Calculated properties

[rSCAN] In2Al2P3As (space group R3m): calculated min. direct gap = 1.445 eV